Computed values

α-Al2O3, carbon-for-oxygen substitution complexed with an yttrium-for-aluminum substitution, charge +3, spin 1/2, about C1 symmetry by PBEsol on HSE06 geometries => sum of Al atomic spin populations 0.08 electrons, sum of C atomic spin populations 0.56 electrons, sum of O atomic spin populations 0.31 electrons, sum of Y atomic spin populations 0.04 electrons
AlN, hafnium-for-aluminum substitution complexed with a silicon-for-aluminum substitution, charge -1, spin 1/2, about Cs symmetry by HSE06 => sum of Al atomic spin populations 0.20 electrons, sum of Hf atomic spin populations 0.37 electrons, sum of N atomic spin populations 0.27 electrons, sum of Si atomic spin populations 0.16 electrons